DFT results

Q: What does r2SCAN meta-GGA give for delafossite CuAlO2 (R-3m) (-2% biaxial strain in the (11-20) plane)?
A: The calculated minimum direct band gap is 2.849 eV.

Q: What does HSE12 give for rhombohedral ordered Cs0.5K0.5Br (R-3m) (under an applied pressure of 2 GPa)?
A: The mean atomic volume is 38.0 A^3/atom.

Task: estimate the SCAN+rVV10 result for Cd2Zn4Se4STe (P1) (remark: doubtful: it includes the strain energy of another functional's geometry).
Answer: ΔHf -0.69 eV per atom

Task: estimate the DFT (PBEsol) result for tetragonal Cd4S4TeZn (I-4) (remark: without LO-TO splitting).
Answer: highest Γ-point phonon frequency 295 cm-1

Q: What does v2-sregTM give for rhombohedral CaNi4O8 (R-3m) (-0.5% [0001] uniaxial strain)?
A: The total magnetic moment per atom is 0.15 μB per atom.

Q: What does DFT (PBEsol) give for CdAl4P4Te (R3m) (-1% uniaxial strain along [11-20])?
A: The E_strain is 0.720 meV per atom and the uniaxial stress σ (positive in tension) is -1.026 GPa.

Task: estimate the BLYP result for cubic InNiSb (F-43m).
Answer: density of states N(E) averaged over approximately EF ± 0.2 eV 0.439 states/eV per atom and mean Fermi velocity ⟨vF⟩ 6.894 10⁵ m/s

Task: estimate the PBE0 result for rhombohedral Cd2Hg5Te7 (R3m).
Answer: calculated bandgap energy 0.70 eV